According to DFT-r2SCAN, cubic Cr5InSe8 (F-43m) has a spin polarization at the Fermi level of 93 %.